{"compound": "MgRh3B", "space_group": "Amm2", "method": "DFT-PBEsol", "longitudinal wave velocity of the polycrystalline aggregate [km s⁻¹]": 5.703, "polycrystalline shear wave velocity [km s⁻¹]": 2.747, "elastic-constant Debye temperature T_D [K]": 390.7}